zircon-type yttrium vanadate (110), 5.0 Å film / WC / CBM depth below vacuum: 4.23 eV
Al$_{6}$Te$_{2}$SSe$_{3}$, two-dimensional crystal / rSCAN (remark: doubtful) / CBM depth below vacuum: 3.71 eV
rucklidgeite (PbBi2Te4) in R-3m, sheet, 1 layer / optB86b-vdW / CBM depth below vacuum: 4.50 eV
ordered In$_{0.25}$Ga$_{0.75}$Se in Cm, two-dimensional crystal, 1 layer / MS2 (remark: doubtful) / CBM depth below vacuum: 3.88 eV
CuPt-ordered In$_{0.5}$Al$_{0.5}$P (11$\bar{2}$0), 10.0 Å film / HSE03 / CBM depth below vacuum: 4.25 eV
ordered Sc$_{0.5}$Ga$_{0.5}$N (11$\bar{2}$0) in P3m1, 6.7 Å film / GGA-PBEsol / CBM depth below vacuum: 2.48 eV
monoclinic InGaO3 in C2/m, (001) surface, 11.8 Å film / LDA / CBM depth below vacuum: 6.32 eV
4H-SiC in P63mc, (10-10) surface, 8.0 Å film, hydrogen-capped / HSE06@PBE / CBM depth below vacuum: 1.86 eV